DFT results

| Crystal | Space group | Case | Theory | Remark | Change in unrelaxed cleavage energy per Sn atom with respect to the pristine crystal [eV] | Critical stress σ<sub>c</sub> for rigid cleavage, estimated at the r²SCAN peak-stress opening [GPa] | Relative shift of the maximum traction from the pure-crystal value, estimated at the opening of maximum traction in r2SCAN [%] |
|---|---|---|---|---|---|---|---|
| Ru | P63/mmc | cleavage through a sheet of Sn on Ru sites in the (0001) plane, 3.95 Sn per nm² or 1 per 4 primitive cells of the plane, neutral cell, cut between atomic planes 2.13 Å apart | PBEsol on rescaled r²SCAN geometries | not checked against measurements; may be of another magnetic state | -1.89 | 35.1 | -16.6 |